DFT results

Within HSE06, Sr3As4Te3 (P2/c) is found to have a theoretical minimum direct energy gap of 0.92 eV and a theoretical band gap with SOC of 0.76 eV. Within RPBE, a Hf4ReZn3(010) slab (Pmmm) is found to have a DFT-RPBE adsorption energy E_ads of Cl of -2.10 eV, a *OH adsorption energy ΔE from RPBE of -1.80 eV and a RPBE adsorption energy of Cl relative to that of OH of -0.30 eV. Within r²SCAN+rVV10, B24SbAs23 (P31m) is found to have an average volume per atom of 13.8 A^3/atom. BeZn2 (P4/mmm) was studied in OFR2, where its magnetic moment per atom equals 0.00 μB per atom. Within r2SCAN, LiSn4Se8 (R3m) is found to have a heat of formation of -0.53 eV/atom. Within HSE06, CsPd2Te3 (R-3m) is found to have a theoretical band gap of 0.65 eV. a CoFeN(210) slab (P4mm) was studied in r2SCAN, where its surface formation energy equals 1.44 J/m². Within the Bethe-Salpeter equation (on r²SCAN's bands), KNaSbAsF10 (P1) (gap: HSE06) is found to have a lowest singlet exciton binding energy from the Bethe–Salpeter equation of 1.849 eV, a first bright exciton energy above S_1 of 0.000 meV, an E(first non-dark singlet) − E(S_1) of 0.000 meV, a first bright exciton's total oscillator strength of 0.13 per nm³, a polarization-maximized oscillator strength of the lowest bright excitonic transition of 0.4 per nm³ and an exciton singlet–triplet splitting of 1230.6 meV. Within r2SCAN, monoclinic nickel diphosphide is found to have a magnetic moment per atom of 0.00 μB per atom. Within r2SCAN, RhPdCu2ZnAl3 (P4/nmm) is found to have a calculated density of 7.59 g/cm³, a ΔE vs. competing phases of 47 meV per atom, a cohesion energy of 4.29 eV/atom and an electronic density of states at the Fermi level N(E_F) of 0.29 per eV per atom. LaZr2Pt (P42/n) was studied in r²SCAN, for its lowest face, where its surface energy equals 0.89 J/m² and its Φ equals 2.80 eV. Within r2SCAN, Sc3N2H2 (R-3m) is found to have an average surface energy of the equilibrium crystal shape of 0.97 J/m², a percentage area of the main crystallographic form in the equilibrium habit of 59 %, an equilibrium crystal shape (ECS) flatness of 1.97, a Wulff shape elongation of 1, a degree of sphericity of the equilibrium crystal habit of 0.78 and a formation energy E_f of 5 nm NPs of -1.470 eV/atom. Ba2AgP (R-3m) was studied in a fit to the RPA's screening (on r²SCAN's bands), where its range-separation parameter μ equals 1.09 Å⁻¹. Within r²SCAN+rVV10, GdAg4Cu4In3Ga4TeSe15 (P1) is found to have a heat of formation of -0.58 eV/atom. Within optB86b-vdW, Mo3HSF23 (P42mc) is found to have a calculated density of 2.65 g/cm³ and a ΔE vs. competing phases of 65 meV per atom. PtZn3 (Pm-3m) was studied in r2SCAN, where its shear modulus μ equals 46 GPa and its E equals 124 GPa.